hexagonal (wurtzite) ZnO(10$\bar{1}$0), starting from the bare surface, with 2 F in place of O at 6.0 per nm², recoil ejection of ZnF from the surface, kick along the outward normal to the group ZnF as a whole with ligands that it shared with its neighbours, which has 1 Zn-O, 2 Zn-F and 1 F-Zn bonds to the surface and whose Zn lies 0.75 Å below the highest atom, 1.34 nm² cell at 0 K, one trajectory after a recoil of 12.09 eV, the departing fragment being the kicked atoms with any ligands that hung on them, less any that have broken away by r²SCAN molecular dynamics (remark: may be off, as the trajectory didn't conserve energy well) => maximum force holding the departing fragment back 4.01 eV/Å, elevation gain of the outgoing fragment where the pull-back force peaks 2.73 angstrom
initially bare monoclinic ZrO2(-111), then modified (O replaced by 2 F: 0.8 per nm²), recoil ejection of ZrF from the surface, kick along the outward normal to the group ZrF as a whole with ligands that it shared with its neighbours, which has 5 Zr-O, 1 Zr-F and 1 F-Zr bonds to the surface and whose Zr lies 1.15 Å below the highest atom, 1.33 nm² cell at 0 K, one trajectory after a recoil of 21.11 eV, the departing fragment being the kicked atoms with any ligands that hung on them, less any that have broken away by r²SCAN molecular dynamics (remark: may be off, as the trajectory didn't conserve energy well) => maximum force holding the departing fragment back 8.23 eV/Å, elevation gain of the outgoing fragment where the pull-back force peaks 2.36 angstrom